Simulation summary

We ran DFT (LDA) on Al5AsTe4 (Immm) and found that its density of states within about 0.4 eV of the Fermi level is 0.327 states/eV per atom.
We ran DFT-HSE06 on Cu2SeS (P21) and found that its density of states within about 0.4 eV of the Fermi level is 0.064 states/eV per atom.
When neutral antisite aluminum on the silver sublattice (next to 5 Ag and 7 Al) in Al5Ag3 (P2/m) (32-atom cell) is calculated with SCAN+rVV10, the density of states within about 0.4 eV of the Fermi level is 0.296 states/eV per atom.
When a neutral vacancy on the titanium sublattice (site 2 of 2) in InZnTi4O2 (P-6m2) (32-atom cell) is calculated with DFT-HSE06, the density of states within about 0.4 eV of the Fermi level is 0.416 states/eV per atom.